{"formula": "bare, unpassivated (100) TiN", "case": "surface Ti atom (bonded to 5 N, and to O of the adsorbate; 0.1 Å below the adsorbate-free surface's top heavy atom; one of 2 alike) beside the adsorbed product of the step Ru(dmbd)(CO)3 → Ru(dmbd)(CO)2* + CO* (dmbd = 2,3-dimethylbutadiene), coverage 0.86 per nm²", "xc": "RPBE ΔSCF on r²SCAN+rVV10 geometries", "remark": "its lab check passed, but had no case like this; its calibration, in a metal, may not carry over; the product may have lower forms", "titanium 2p3/2 electron binding energy below the Fermi level after calibration against a single experimental peak [eV]": 454.92}
{"formula": "bare C54-TiSi2(001)", "case": "surface Ti atom (bonded to 7 Si, and to N of the adsorbate; 0.1 Å below the adsorbate-free surface's top heavy atom) beside intact adsorbed N2, coverage 0.64 per nm²", "xc": "RPBE ΔSCF on r²SCAN+rVV10 geometries", "remark": "its lab check passed, but had no case like this; the thin slab distorts; the surface is metastable, as it has a lower form; its calibration, in a metal, may not carry over; a bond of the surface opens", "titanium 2p3/2 electron binding energy below the Fermi level after calibration against a single experimental peak [eV]": 453.74}